Calculated properties

At the vdW-DF-cx level, orthorhombic titanium molybdenum aluminum nitride Ti2MoAlN2 (Imm2, no. 44) (at 16 GPa) shows a D(E) averaged from about 0.2 eV below to about 0.2 eV above EF of 0.613 states/eV per atom.
According to HSE06 hybrid DFT, cubic CaCu4Cd intermetallic (F-43m, no. 216) (using the CaCu4In cell parameters) has a D(E) averaged from about 0.2 eV below to about 0.2 eV above EF of 0.426 states/eV per atom.
According to DFT (PBEsol), tetragonal strontium ruthenium phosphide SrRuP (P4/nmm, no. 129) has a D(E) averaged from about 0.2 eV below to about 0.2 eV above EF of 0.587 states/eV per atom, an isotropic shear modulus μ (Hill approximation) of 32.73 GPa, a modulus of elasticity (Hill average) of 78.63 GPa, an elastic tensor component C11 of 150.0 GPa, an elastic tensor component C12 of 48.02 GPa and an elastic tensor component C13 of 16.92 GPa.
According to rSCAN, cubic magnesium rhodium silicide MgRh2Si (Fm-3m, no. 225) has a D(E) averaged from about 0.2 eV below to about 0.2 eV above EF of 0.315 states/eV per atom and an average Fermi velocity of 4.739 10⁵ m/s.
According to HISS, Ca2Pd2Cd (Immm) has a D(E) averaged from about 0.2 eV below to about 0.2 eV above EF of 0.340 states/eV per atom.
At the N12-SX level, hexagonal indium ruthenium arsenide InRuAs (P-62m, no. 189) shows a D(E) averaged from about 0.2 eV below to about 0.2 eV above EF of 0.371 states/eV per atom.
At the DFT (PBEsol) level, tetragonal NbRhPtPd intermetallic (I-4m2, no. 119) (using the NbRhPtCu cell parameters) shows a D(E) averaged from about 0.2 eV below to about 0.2 eV above EF of 0.644 states/eV per atom, an average Fermi velocity of 3.742 10⁵ m/s, a direction-averaged ωp of 4.584 eV, a bare in-plane plasma frequency ωp,ab of 4.330 eV, a c-axis Drude plasma frequency of 5.054 eV and an orientation-averaged ρλ product of 11.91 10⁻¹⁶ Ω m².
According to rSCAN, Sr2Ca (I4/mmm) (remark: doubtful: the average over energy may be far from the value at the Fermi level itself, and can even change the other way) has a D(E) averaged from about 0.2 eV below to about 0.2 eV above EF of 1.192 states/eV per atom.
According to DFT (PBEsol), hexagonal HfCuSn intermetallic (P63mc, no. 186) (+2% uniaxial deformation along [1-100]) has a D(E) averaged from about 0.2 eV below to about 0.2 eV above EF of 0.376 states/eV per atom, an energy difference ΔE with respect to the unstrained lattice of 3.408 meV per atom and a uniaxial normal stress (compression negative) of 3.021 GPa.
At the GAM level, monoclinic Ga4N3Sb (Pm, no. 6) shows a D(E) averaged from about 0.2 eV below to about 0.2 eV above EF of 0.200 states/eV per atom.
At the DFT-LDA level, cubic vanadium rhodium antimonide VRhSb (F-43m, no. 216) (at 2.5 GPa) shows a D(E) averaged from about 0.2 eV below to about 0.2 eV above EF of 0.903 states/eV per atom, an average Fermi velocity of 1.767 10⁵ m/s, a spin polarisation in the vicinity of the Fermi level of 93.67 % and a largest single-site spin moment (m_max) of 1.031 μ_B.
At the OFR2 level, NbCuRhAl (P4mm) shows a D(E) averaged from about 0.2 eV below to about 0.2 eV above EF of 0.624 states/eV per atom and an average Fermi velocity of 3.961 10⁵ m/s.
At the HSE06 hybrid DFT level, rhombohedral LaNiCuGa intermetallic (R3m, no. 160) (-3% uniaxial deformation along [1-100]) shows a D(E) averaged from about 0.2 eV below to about 0.2 eV above EF of 0.558 states/eV per atom, an average Fermi velocity of 4.729 10⁵ m/s, an energy difference ΔE with respect to the unstrained lattice of 4.754 meV per atom and a uniaxial normal stress (compression negative) of -3.084 GPa.
According to SCAN, tetragonal MgLaSn intermetallic (I4/mmm, no. 139) (remark: doubtful: the average over energy may be far from the value at the Fermi level itself, and can even change the other way) has a D(E) averaged from about 0.2 eV below to about 0.2 eV above EF of 0.481 states/eV per atom.
According to N12, hexagonal tantalum aluminum boride Ta2AlB (P63/mmc, no. 194) has a D(E) averaged from about 0.2 eV below to about 0.2 eV above EF of 0.243 states/eV per atom.
According to HSE06 hybrid DFT, cubic lanthanum copper germanide La2CuGe (Fm-3m, no. 225) has a D(E) averaged from about 0.2 eV below to about 0.2 eV above EF of 0.656 states/eV per atom, an average Fermi velocity of 3.209 10⁵ m/s, an isotropic shear modulus μ (Hill approximation) of 26.15 GPa, a modulus of elasticity (Hill average) of 68.43 GPa, an elastic tensor component C11 of 91.54 GPa and an elastic tensor component C12 of 43.58 GPa.
At the MS0 level, orthorhombic Ta3Mo intermetallic (Immm, no. 71) shows a D(E) averaged from about 0.2 eV below to about 0.2 eV above EF of 0.912 states/eV per atom and an average Fermi velocity of 5.007 10⁵ m/s.
According to AM05, tetragonal NbRhNi intermetallic (I4mm, no. 107) (using the NbRhAu cell parameters) has a D(E) averaged from about 0.2 eV below to about 0.2 eV above EF of 0.696 states/eV per atom and an average Fermi velocity of 2.907 10⁵ m/s.
At the PBEsol+SOC level, Eu2PdCuP2 (P-6m2) shows a D(E) averaged from about 0.2 eV below to about 0.2 eV above EF of 2.055 states/eV per atom, a largest single-site spin moment (m_max) of 6.419 μ_B and a maximum absolute site-resolved orbital moment m_orb of 0.507 μ_B.
At the PBEsol+SOC level, tetragonal VCo3Al2 intermetallic (P4/mmm, no. 123) (using the VCo3Ga2 cell parameters) shows a D(E) averaged from about 0.2 eV below to about 0.2 eV above EF of 0.665 states/eV per atom.
At the HSEsol level, tetragonal AgCuAl2 intermetallic (I-4m2, no. 119) shows a D(E) averaged from about 0.2 eV below to about 0.2 eV above EF of 0.303 states/eV per atom and an average Fermi velocity of 10.12 10⁵ m/s.
At the revTPSS level, tetragonal magnesium mercury nitride Mg2HgN2 (I4/mmm, no. 139) shows a D(E) averaged from about 0.2 eV below to about 0.2 eV above EF of 0.216 states/eV per atom.
At the DFT (PBEsol) level, hexagonal vanadium niobium carbide VNbC2 (P-6m2, no. 187) shows a D(E) averaged from about 0.2 eV below to about 0.2 eV above EF of 0.584 states/eV per atom, an average Fermi velocity of 4.438 10⁵ m/s, a direction-averaged ωp of 5.407 eV, a bare in-plane plasma frequency ωp,ab of 4.668 eV, a c-axis Drude plasma frequency of 6.643 eV and an orientation-averaged ρλ product of 8.235 10⁻¹⁶ Ω m².
At the HSE12s level, cubic yttrium aluminum oxide Y3AlO (Pm-3m, no. 221) shows a D(E) averaged from about 0.2 eV below to about 0.2 eV above EF of 0.466 states/eV per atom.
At the AM05+SOC level, ScMoV4 (F-43m) (on the lattice of ScMoCr4) shows a D(E) averaged from about 0.2 eV below to about 0.2 eV above EF of 1.671 states/eV per atom.
According to DFT (PBEsol), rhombohedral Pt3In4 intermetallic (R-3m, no. 166) (using the Rh3In4 cell parameters) has a D(E) averaged from about 0.2 eV below to about 0.2 eV above EF of 0.358 states/eV per atom.
According to TASK, monoclinic VW2CN2 (C2, no. 5) (at 5 GPa) has a D(E) averaged from about 0.2 eV below to about 0.2 eV above EF of 0.328 states/eV per atom.
According to v2-sregTM, hexagonal Sc3PtRh2Ga3 intermetallic (P-62m, no. 189) has a D(E) averaged from about 0.2 eV below to about 0.2 eV above EF of 0.680 states/eV per atom.
At the SOGGA level, rhombohedral Al4Sb3As (R-3m, no. 166) shows a D(E) averaged from about 0.2 eV below to about 0.2 eV above EF of 0.401 states/eV per atom.
According to HISS, tetragonal lutetium cobalt silicide LuCoSi (P4/nmm, no. 129) has a D(E) averaged from about 0.2 eV below to about 0.2 eV above EF of 0.263 states/eV per atom, an isotropic shear modulus μ (Hill approximation) of 87.86 GPa, a modulus of elasticity (Hill average) of 211.3 GPa, an elastic tensor component C11 of 254.7 GPa, an elastic tensor component C12 of 54.86 GPa and an elastic tensor component C13 of 78.62 GPa.
At the r2SCAN meta-GGA level, tetragonal In4GeS3 (I4/mmm, no. 139) shows a D(E) averaged from about 0.2 eV below to about 0.2 eV above EF of 0.250 states/eV per atom.
According to WC, rhombohedral SrCaPt3Zn intermetallic (R3m, no. 160) (at 10 GPa) has a D(E) averaged from about 0.2 eV below to about 0.2 eV above EF of 0.259 states/eV per atom.